## amorphous In-Ga-Zn-O (In:Ga:Zn = 1:3:6), O atom (bonded to 1 In, 1 Ga and 2 Zn; to 1 In, 1 Ga and 1 Zn without the defect; 3.38 Å from the defect) at interstitial H (charge -1; as H on metal; nearest metals Zn at 1.7 Å, In at 1.9 Å, Zn at 2.8 Å, Zn at 2.9 Å and Zn at 3.2 Å)
DFT (r2SCAN) results
remark: not checked against measurements; a learned potential made the glass; usually not the lowest form at this charge; without the cell's charged background, about 0.2 eV higher per unit of positive charge; with the core hole its sign may differ
initial-state O 1s binding-energy shift (relative to its element's mean in the defect-free film): -0.16 eV
initial-state O 1s binding-energy shift (relative to the same atom without the defect): -0.14 eV

## the gas-phase dissociative ionization e⁻ + B(NHMe)3 → B(NHMe)2⁺ + NHMe + 2 e⁻
r2SCAN-D4//ωB97X-D3(BJ) results
remark: not checked against measurements
thermochemical threshold energy at 0 K: 10.20 eV

## the reaction Co(Cp)* → Co* + (Cp)* on Co/Si-terminated CoSi(100)
RPBE//rev-vdW-DF2 results
remark: a much lower path may exist; DFT didn't follow the whole path
activation barrier from the adsorbed reactant: 2.21 eV

## amorphous SiO2 with 4.1 OH/nm², bis(cyclopentadienyl)ruthenium adsorbed on a full inhibitor layer of acetic acid (bound by AcOH + OH* → C2H3O2* + H2O; 3.4 per nm²), less one molecule per cell,, 1.45 nm² surface unit cell
ωB97M-V//r2SCAN+rVV10 results
remark: not checked against measurements; one patch of a glass that a learned potential made; the slab has a lower form
molecular adsorption energy (negative if bound): -0.70 eV

## second transition state in the aqueous cleavage of the Ge-N bond of Ge(OH)3-NHGe(OH)3 (a cluster model of the oxidised surface of a nitride of Ge) by H2O2 (keeping its O-O bond), 3 further explicit waters, etchant at 1 mol/L, associative path; at this point: H transfer
ωB97M-V/SMD//B3LYP-D4 results
Ge-N Wiberg bond order (bond to the leaving group): 0.63
intrinsic atomic orbital charge on the central Ge: 1.67 e
intrinsic atomic orbital charge on the leaving N: -1.00 e

## tetragonal Nb2La3N6 [I4/mmm, no. 139], crystal structure from r2SCAN
DFT-PBEsol results
ballistic conductance per area (across the (001) plane): 0.0514 ×10¹⁵ S/m²
ballistic conductance per area (across the (100) plane): 0.257 ×10¹⁵ S/m²
ballistic conductance per area (across the (110) plane): 0.275 ×10¹⁵ S/m²
ballistic conductance per area (across the (101) plane): 0.253 ×10¹⁵ S/m²
ballistic conductance per area (across the (111) plane): 0.272 ×10¹⁵ S/m²

## tetragonal TiBaO3 [P4mm, no. 99], tetragonal perovskite structure, in shear on (001) along [010], other stresses relaxed
DFT-PBEsol results
remark: in r2SCAN the structure is unstable, or nearly so, even before it's strained
true shear stress (at 1.4% shear strain): 1.13 GPa
true shear stress (at 1.92% shear strain): 1.70 GPa
true shear stress (at 2.4% shear strain): 2.27 GPa
true shear stress (at 3.5% shear strain): 3.37 GPa
true shear stress (at 7% shear strain): 6.73 GPa
true shear stress (at 10.5% shear strain): 9.29 GPa

## the reaction TaBr2* → TaBr* + Br* on Si-terminated TaSi2(10-12)
optB88-vdW//rev-vdW-DF2 results
remark: this method puts whole depositions too far uphill
reaction energy (each species adsorbed separately): -0.07 eV

## acac* + CH3OH* → Hacac* + CH3O* on Mo(110), Hacac: acetylacetone (enol), acac: acetylacetonate
harmonic transition-state theory on r2SCAN+rVV10//rev-vdW-DF2 results
remark: the same calculation in rev-vdW-DF2 missed its lab check on barriers; a lower minimum lies just before the saddle
log10 of the forward rate constant in s⁻¹ (200 °C, per site at unit coverages): 10.6
log10 of the forward rate constant in s⁻¹ (300 °C, per site at unit coverages): 10.7
log10 of the forward rate constant in s⁻¹ (400 °C, per site at unit coverages): 10.8

## reaction Mo((CH3)3CNH)(NH2)* → Mo((CH3)3CNH2)(NH)* on Mo/N-terminated β-Mo2N(001)
rev-vdW-DF2 results
remark: this method puts whole depositions too far uphill; the program warned about an electronic state
reaction energy (each species adsorbed separately): 0.97 eV

## (2H)_O in low-density a-InGaZnO4 (density 5.24 g/cm³), site-averaged
hybrid DFT (HSE06) results
remark: a learned potential made the glass; not checked against measurements; the RPA puts such levels lower in energy
transition level below conduction band (+2/0): -0.35 eV
transition level below conduction band (+2/0, after any downhill hop at each charge): -0.20 eV

## parallel-aligned InSe homobilayer with AbbA-BccB stacking order, P = 4 GPa along the layer normal, ABC notation starting at the bottom, uppercase for anion sites
rev-vdW-DF2 results
remark: not checked against measurements
computed band gap: 0.77 eV

## zincblende GaP, substitutional Si on the Ga site (Si_Ga), q = +1, defect density 1×10²⁰ cm⁻³, without phonon-carrier scattering
HSE06 (partly with r2SCAN force constants) + T-matrix and Boltzmann transport results
remark: the same calculation in r2SCAN missed its lab check on dopants that give free carriers; the defect's scattering is probably a little low
lattice thermal conductivity at 200 K: 114 W/(m K)
lattice thermal conductivity at 400 K: 58.5 W/(m K)
lattice thermal conductivity at 600 K: 38.6 W/(m K)

## an intermediate of the gas-phase silylation Ir(MeCp)(cod) + SiH4 → Ir(SiH3)(cod) + MeCpH, singlet, whose only reacting bonds are the old Ir-C and the new Ir-Si; MeCpH: 1-methylcyclopentadiene, cod: 1,5-cyclooctadiene
ωB97X-D3(BJ) results
Ir-C distance (bond that the reaction breaks): 2.18 Å
Ir-C Mayer bond order (bond that the reaction breaks): 1.13
H-Si distance (bond that the reaction breaks): 2.37 Å
H-Si Mayer bond order (bond that the reaction breaks): 0.12
Ir-Si distance (bond that the reaction forms): 2.32 Å
Ir-Si Mayer bond order (bond that the reaction forms): 1.02

## hexagonal close-packed Ru, Mo at a substitutional site (Mo_Ru)
RPBE results
remark: the same calculation in PBEsol missed its lab check
lowest principal value of the elastic dipole (positive if it expands the crystal): 3.3 eV
middle principal value of the elastic dipole (positive if it expands the crystal): 3.3 eV
highest principal value of the elastic dipole (positive if it expands the crystal): 3.9 eV

## Mo(O)H⁺ → MoO⁺ + H (gas phase)
ωB97M-V//ωB97X-D3(BJ) results
remark: not checked against measurements; a ground state's spin is unsure
dissociation energy at 0 K: 2.67 eV